First-principles data

crystal; case; functional; remark; stable charge q between the valence and conduction band edges of a-InGaZn4O7 [e]
near-interfacial In_i defect in an a-Al2O3/a-InGaZn4O7 stack; 1.6 Å from interface 2 on the a-InGaZn4O7 side, q = +3: 5 O neighbours, q = +1: 4 O + 1 Zn neighbours; HSE06; "one site in one model; shallow levels aren't counted; includes a wider rearrangement of the stack; the defect moves or rebonds away from this site; its depth differs with its charge"; 3